crystal, symmetry, case, functional, result, experiment
cubic intermetallic IrAl3, "Pm-3m, no. 221", -, PBEsol, lattice constant a 3.846 angstrom, -
monoclinic ordered CaW0.5Mo0.5O4, "C2, no. 5", -, PBE, lattice constant a 11.43 angstrom; b-axis lattice constant 6.547 angstrom; cell length c 4.963 angstrom; β (conventional cell) 113.5 deg, -
monoclinic HfTa2C3 (hafnium tantalum carbide), "C2/m, no. 12", "Nb_Ta center, substituted fraction x = 1/10", r2SCAN, "lattice constant a 5.531 angstrom; b-axis lattice constant 9.577 angstrom; cell length c 3.193 angstrom; doped-site bond distance d_avg, averaged over the 6 nearest neighbours 2.268 angstrom; change in average atomic volume 0.114 %", -
trigonal ordered MoS0.5SeTe0.5, "P-3m1, no. 164", "Sb_Se center (site 1 of 2), substituted fraction x = 1/12", PBE+D3(BJ), "lattice constant a 3.296 angstrom; cell length c 25.68 angstrom; doped-site bond distance d_avg, averaged over the 3 nearest neighbours 2.739 angstrom; change in average atomic volume 0.100 %", -
hexagonal intermetallic TiNiCd, "P-62m, no. 189", "Au_Ni center (next to 3 Cd, 2 Ni and 6 Ti), 16.7% Au-doped", PBEsol, "lattice constant a 7.531 angstrom; cell length c 2.795 angstrom; doped-site bond distance d_avg, averaged over the 11 nearest neighbours 2.799 angstrom; change in average atomic volume 2.416 %", -
cubic BAs, -, -, PBE, lattice constant a 4.817 angstrom; ρ_calc 5.096 g/cc; mean nearest-neighbor separation 2.086 angstrom; mean bond length at the As site for 4-fold coordination 2.086 angstrom, "a = 4.777 Å (cubic, 298 K), density = 5.22 g/cm³"
rock salt YSb, "Fm-3m, no. 225", "Si_Sb center, substituted fraction x = 1/16", PBEsol, "lattice constant a 6.098 angstrom; doped-site bond distance d_avg, averaged over the 6 nearest neighbours 2.940 angstrom; change in average atomic volume -1.076 %", -
rhombohedral TaVC2 (tantalum vanadium carbide), "R-3m, no. 166", "Mo_Ta center, substituted fraction x = 1/7", PBEsol, "lattice constant a 3.044 angstrom; cell length c 14.73 angstrom; doped-site bond distance d_avg, averaged over the 6 nearest neighbours 2.192 angstrom; change in average atomic volume -0.466 %", -
HfWO5, Pmc21, -, PBEsol, lattice constant a 3.527 angstrom; b-axis lattice constant 11.29 angstrom; cell length c 6.014 angstrom; ρ_calc 6.137 g/cc; mean nearest-neighbor separation 1.843 angstrom; mean bond length at the W site for 4-fold coordination 1.808 angstrom, -
InGaN2, P3m1, -, LDA, lattice constant a 3.324 angstrom; cell length c 21.85 angstrom, -
B2 RuAl, "Pm-3m, no. 221", "Ag_Ru center, substituted fraction x = 1/16", r2SCAN, "lattice constant a 2.991 angstrom; doped-site bond distance d_avg, averaged over the 8 nearest neighbours 2.682 angstrom; change in average atomic volume 0.821 %", -
rhombohedral SnSi4C3Ge2, "R3m, no. 160", "Sb_Ge center (site 1 of 2), substituted fraction x = 1/8", PBE, "lattice constant a 3.515 angstrom; cell length c 44.64 angstrom; doped-site bond distance d_avg, averaged over the 4 nearest neighbours 2.500 angstrom; change in average atomic volume 1.121 %", -